First-principles data

When the aqueous reaction step H2O2 + Si(OH)3(Ge(SiH3)3) → H2O + Si(OH)3(OGe(SiH3)3) (undissociated molecules at 1 mol/L in pure water, no explicit solvent) is calculated with ωB97M-V/C-PCM//B3LYP-D4 (remark: checked against only a few measurements), the ΔrG(25 °C) is -438.7 kJ mol⁻¹.
When aqueous [TeO2F2(OH)2]²⁻ + 2 H⁺ + 2 e⁻ → [TeO2F2]²⁻ + 2 H2O is calculated with ωB97M-V/SMD//B3LYP-D4 with 12 explicit outer waters plus a DLPNO-CCSD(T) correction found without them (remark: the method's mean absolute error on like measurements is 0.08 V), the standard reduction potential vs. SHE is 1.08 V.
We ran HSE06 on r2SCAN geometries on a Zn atom (bonded to 4 O at 1.90 to 2.10 Å) in a-In–Ga–Zn–O with cation ratio In:Ga:Zn = 2:1:3 (defect-free, quenched sample 3) (remark: such values missed their lab check; a learned potential made the glass) and found that its C_Q(⁶⁷Zn) is 30.9 MHz.
We ran r2SCAN+rVV10 on the reaction B-O + HCl → B-Cl + H-O of one molecule with one B-O bond in B-doped silica glass with B/Si = 4/15 (simulated as Si30B8O72) (at one 1.36 Å bond picked for a low transition state, with the attacked B bonded to 3 O, and the leaving O to 1 B and 1 Si at an angle of 138° to the bond) (remark: this method missed its lab check on reaction energies; the glass is a bond-switching model; the attacked bond doesn't fully break) and found that its energy of reaction from the separated gas molecule and glass, negative when energetically favored is 0.04 eV.
When an In atom (bonded to 6 O; 3.09 Å from the defect) at interstitial H (charge -1; as H on metal; nearest metals In at 1.8 Å, In at 1.9 Å, In at 3.0 Å, In at 3.1 Å and In at 3.1 Å) in amorphous indium gallium oxide with an atomic In:Ga ratio of 3:1 is calculated with LAK on r2SCAN geometries (remark: such values missed their lab check, which had only other elements; a learned potential made the glass; usually not the lowest form at this charge), the ¹¹⁵In quadrupolar coupling constant C_Q is 303 MHz.
When an O atom (bonded to 2 In and 2 Zn; 3.41 Å from the defect) at an O vacancy with one H 2.9 Å away (charge -1; as H on metal; the missing O was bonded to 4 Zn; the metals nearest to the vacant site are Zn at 1.5 Å, Zn at 1.6 Å, Zn at 1.8 Å, Zn at 2.3 Å and Zn at 3.2 Å) in amorphous indium zinc oxide with an atomic In:Zn ratio of 1:2 is calculated with LAK on r2SCAN geometries (remark: such values missed their lab check; a learned potential made the glass; it may ionize in a larger cell; metals trap two of the electrons, and in HSE06 such forms are almost never as stable as charge +1), the ¹⁷O quadrupolar coupling constant C_Q is 1.71 MHz.
When a surface Hf atom (bonded to 6 O, and to O of the adsorbate; 1.7 Å below the adsorbate-free surface's top heavy atom; one of 3 alike) beside intact adsorbed dicobalt hexacarbonyl tert-butylacetylene on hydroxylated m-HfO2(-111) slab with 2.3 singly coordinated and 2.3 bridge-bonded OH groups per nm² of surface (coverage 0.76 per nm²) is calculated with r2SCAN on r2SCAN+rVV10 geometries (remark: less sure, as electrons probably drifted into a level that the hole pulls down), the Bader charge on core-ionised Hf, counting the hole's positive charge is 2.81 e.
When the recoil ejection of CuO from the surface of O-modified Cu(111) (6.1 O nm⁻² added to the bare surface) (kick along the outward normal to the group CuO as a whole with ligands that it shared with its neighbours, which has 9 Cu-Cu and 2 O-Cu bonds to the surface and whose Cu lies 1.13 Å below the highest atom, 0.66 nm² cell at 0 K) is calculated with r2SCAN (remark: this method missed its lab check on differences between elements' cohesive energies), the ΔE for removal of neutral CuO to infinity (all atoms frozen) is 6.01 eV.
When the band of the up-and-down vibration of H bonded to three Ru (one mode per cell) at the reacting site after the step MeOH → OMe* + H* (MeOH dissociates at a bond to H) on Ru(0001), with a quarter layer of O in hcp hollows (2×2) (1.0 nm² cell) is calculated with r2SCAN+rVV10 (remark: not checked against measurements; the product may have lower forms), the infrared intensity I⊥ (per cell, field perpendicular to the surface plane) is 1.4 km/mol.
We ran optB88-vdW//rev-vdW-DF2 on atomic Cl adsorbed on Al/Cu-terminated θ-CuAl2(101) (remark: the same calculation in rev-vdW-DF2 missed its lab check) and found that its adsorbate binding energy (negative = attractive) is -3.81 eV and its ΔE_form (ref. HCl(g) and H2(g)) is -1.61 eV.
We ran r2SCAN on an interstitial Co atom in wurtzite AlN (space group P6_3mc, no. 186) (charge +1, 2 unpaired electrons) and found that its Co self-force constant along the softest principal axis is 9.1 eV/Å², its middle eigenvalue of the on-site force-constant matrix of Co is 20.2 eV/Å² and its on-site IFC of Co (stiffest axis) is 20.2 eV/Å².
We ran PBEsol on a single W adatom on 3% biaxially tensile-strained Al(111) (remark: not checked against measurements; functionals disagree on its spin) and found that its hopping barrier along the easiest diffusion direction is 0.746 eV and its Ea (exchange mechanism, adatom with surface atom) is 0.226 eV.
We ran r2SCAN+rVV10 on a 3-atom Ta cluster on the β-Si3N4(10-10) surface with NH2 and NH groups at 4.5 and 4.5 per nm², respectively (lowest form found, unreacted with the surface) (remark: this method missed its lab check; rests on an intact structure that is metastable against reacting with the surface; the flat form isn't level) and found that its average adatom–adatom binding energy per atom of the cluster, isolated-adatom reference (positive = attractive) is 2.56 eV, its energy per atom above the bulk-metal reference is 3.83 eV and its per-atom atomization energy of the supported cluster, to free atoms and the bare surface is 4.47 eV.
When an O vacancy holding one H in amorphous In-Sn-Zn oxide (In:Sn:Zn = 1:1:1) (mean over sites) is calculated with HSE06 (remark: a learned potential made the glass; not checked against measurements; in r2SCAN it would probably ionise first at some sites), the lowest saddle-point energy relative to the metal-bound H state for a single hop to a hydroxyl, q = +1 is 1.21 eV and the easiest single-hop barrier for hydrogen migration among the metal cations, charge state +1 is 2.03 eV.
We ran r2SCAN on Ti at the coincidence-site interface formed by Cu(111) and wurtzite-type AlN(0001) with Al termination (one solute atom per 0.72 nm², matched at 13:9 surface cells, rotated by 13.9°, AlN strained by -2.2% and -2.2%) (remark: not checked against measurements; an idealized interface, with no sites tried inside the AlN) and found that its minimum segregation energy over all sites, relative to a substitutional site in bulk Cu (negative if bound) is -0.32 eV.
When an ordered monolayer of the carboxylic acid C5H10O2 (R-COOH → RCOO* + ½ H2, R = butyl) on pristine (110) face of RuAl is calculated with rev-vdW-DF2 (remark: this kind of calculation missed its lab check; r2SCAN+rVV10's magnetism here may be an artefact), the energetically most favorable coverage on a per-molecule basis (out of 3.19, 3.99 and 5.32) is 3.19 molecules/nm².
We ran HSE06 on the Zn–Al complex (Zn_Sn–Al_Sn) in rutile SnO2 (in its lowest form at each charge) (remark: the supercell may bias an open shell's anisotropy; not checked against measurements) and found that its strain derivative of the defect formation energy, dE_f/dε, for biaxial tension in the (001) plane, q = -2, EF at the VBM is 16 meV/% and its ∂E_form/∂ε for [100] uniaxial loading with free lateral relaxation, tensile strain positive, charge -2, Fermi energy at the VBM is 3 meV/%.
We ran DD-PBE0 on fluorine interstitial defect in amorphous In-Ga-Zn oxide of metal composition In:Ga:Zn = 3:1:1 (at a site where it rests at charge -1 as a fluoride ion, with F bonded to In at 2.20 Å, In at 2.25 Å, Zn at 2.26 Å, Fermi level at the conduction band minimum, against ½F2) (remark: a learned potential made the glass; not checked against measurements; one site in one model) and found that its E^f (q = -1) is -2.98 eV.
We ran r2SCAN ΔSCF on r2SCAN+rVV10 geometries on a C atom (in C6H5CoO; bonded to O and Co, and to 3 Ni of the surface) of the adsorbed product of the step CoCp(CO)2 → Co(C5H5)(CO)* + CO* on pristine nickel (111) substrate (coverage 1.20 per nm²) (remark: its lab check passed, but had no case like this; the product may have lower forms) and found that its C 1s core-level binding energy relative to EF (calibrated against one experimental peak) is 285.20 eV.
We ran LC-ωPBE on Si DB with Si_2O backbonding near the HfSiO4/Si(001) interface (0.6 Å into the Si from interface 2, the lower (001) face of Si against HfSiO4, total charge 0, reaction: Si• + HCl → Si-Cl + H) (remark: one path at one site in one model; the released atom ends up bonded, not free; an end point may not be fully relaxed; the path dips below its end; not checked against measurements) and found that its ΔE = E_final − E_initial is -0.18 eV.
When the Zn–Li complex (Zn_Ga–Li_Zn) in ZnGaInO4 (space group P2/m, no. 10) (Ga and Zn ordered in rows, charge +1, spin 3/2, about C1 symmetry, nucleus: Ga with 5 O at 1.87 to 2.14 Å, 1.91 Å from the atom with the most spin) is calculated with PBEsol on HSE06 geometries (remark: the isotropic part lacks core polarization), the A_iso(⁶⁹Ga) is -23.8 MHz and the anisotropic part (A∥ − a_iso)/2 of the ⁶⁹Ga hyperfine interaction is -0.32 MHz.
We ran rev-vdW-DF2//r2SCAN+rVV10 on the reaction La* + 3 F* + 3 CH3SH(g) → La vacancy + La(SCH3)3(g) + 3 HF(g) at a top La atom (originally bonded to 9 F) on LaF3(0001) facet (1.33 nm² cell) (remark: r2SCAN+rVV10 missed its lab check on which materials etch) and found that its overall ΔE per removed atom is 8.14 eV.
When amorphous W36Si54C10 (melt-quenched) is calculated with PBEsol (remark: a learned potential made the glass), the typical nearest C–C distance is 2.94 Å, the typical C→W NN distance is 2.08 Å, the typical C→Si NN distance is 2.11 Å, the typical nearest W–W distance is 2.85 Å, the typical W→Si NN distance is 2.48 Å and the typical nearest Si–Si distance is 2.48 Å.
We ran r2SCAN on a Ga atom (bonded to 4 O; 3.68 Å from the defect) at interstitial H (charge +1; as a hydroxyl; nearest metals Ga at 2.4 Å, In at 2.6 Å, Ga at 2.7 Å, Zn at 2.9 Å and Ga at 3.2 Å) in amorphous In-Ga-Zn oxide (In:Ga:Zn = 1:3:2) (remark: not checked against measurements; a learned potential made the glass; without the cell's charged background, about 0.2 eV higher per unit of positive charge; with the core hole its sign may differ) and found that its Ga 1s binding energy shift without final-state effects, relative to the Ga average in the defect-free film is 0.05 eV and its Ga 1s BE shift (initial state only, same atom, defective minus pristine) is 0.13 eV.
We ran PBEsol on HSE06 geometries on N on O's site next to a vacancy of Y in cubic Y2O3 (space group Ia-3) (charge +1, spin 1/2, on the Y site with 6 O at a mean 2.28 Å, about C1 symmetry, nucleus: Y with 6 O at 2.22 to 2.44 Å and 1 N at 2.94 Å, 2.94 Å from the atom with the most spin) (remark: the isotropic part lacks core polarization) and found that its A_iso(⁸⁹Y) is 0.12 MHz and its anisotropic ⁸⁹Y hyperfine parameter b (A∥ = a + 2b) is -0.32 MHz.
When B on Si's site in alpha-quartz SiO2 (space group P3221) (in the growth that favours it most, with chemical potentials relative to the elements of -4.7 eV for B and -6.86 eV for Si) is calculated with r2SCAN with HSE06 band edges + a polaron self-interaction correction (remark: not checked against measurements), the defect formation energy of the 0 charge state for EF at the valence band edge is 1.48 eV.
When I-doped ZnO (P63mc, 1.39% of O sites substituted, 5.9×10²⁰ cm⁻³) (periodic array of neutral dopants, at the undoped r2SCAN lattice) is calculated with r2SCAN (remark: not checked against measurements), the spin–orbit coupling (SOC) contribution to the Fermi level position above the conduction band bottom for rigid-band filling of the pure host to the same electron density is 0.000 eV.
We ran rev-vdW-DF2 on r2SCAN+rVV10 geometries on the reaction Si-H + HCl → Si-Cl + H2 of one molecule with one Si-H bond in hydrogenated amorphous silicon carbonitride (SiCN:H) with 21% H (modelled as Si46N32C26H28) (lowest found in a search over such bonds) (remark: barely checked against measurements; the glass is a bond-switching model; this glass's gap and easiest reactions may be those of defects; probably about 0.2 eV too low, to judge by coupled cluster on molecules) and found that its transition-state energy relative to the gas-phase molecule and pristine glass is 0.70 eV.
We ran TASK on r2SCAN geometries on β-Ga2O3 (C2/m) with Se on 1.11% of the O sites (6.3×10²⁰ cm⁻³) (periodic array of neutral dopants, site beside 3 Ga (1 of them tetrahedral), at the undoped r2SCAN lattice, no spin-orbit coupling) (remark: not checked against measurements) and found that its dopant scattering strength for electrons 0.92 eV from the band edge at scattering vector 0.56 Å⁻¹, as rms matrix element times cell volume is 22 eV Å³.
When Ir substituting for Si in beta-SiC (3C polytype, charge 0, spin 1/2, about Cs symmetry, nucleus: Ir with 4 C at 1.99 to 2.00 Å, part of the defect and with the most spin) is calculated with HSE06 (remark: probably depends on the cell's size), the local spin population from Voronoi analysis is 0.263 electrons, the Ns↑ − Ns↓ in the atom's PAW sphere is 0.010 electrons, the atomic p spin population ρp (PAW sphere) is 0.018 electrons and the integrated d spin density inside the atomic PAW sphere is 0.167 electrons.
We ran r2SCAN on N substituting for S in zinc-blende ZnS (space group F-43m, no. 216) (net spin 1 μB at charge 0 and 0 μB at charge -1) (remark: one charge would lose its carrier to a band; such energies were too low in their lab check) and found that its Eem for electron capture at q = 0 (vertical, if radiative) is 1.31 eV and its vertical photoionization energy for hole emission from charge state 0 is 1.40 eV.
We ran G0W0@ωB97X-D3(BJ)//ωB97X-D3(BJ) on gaseous YH3 (name: yttrium trihydride) (remark: not checked against measurements) and found that its EB of occupied level 1 (numbered from the HOMO, degenerate levels grouped) is 9.6 eV, its EB of occupied level 2 (numbered from the HOMO, degenerate levels grouped) is 10.7 eV, its EB of occupied level 3 (numbered from the HOMO, degenerate levels grouped) is 33.1 eV and its EB of occupied level 4 (numbered from the HOMO, degenerate levels grouped) is 34.0 eV.